DFT results

EAM (force field) predicts that Ta2WMo (space group F-43m) (remark: without LO-TO splitting) has a highest phonon wavenumber at q = 0 (without LO–TO splitting) of 197 cm-1.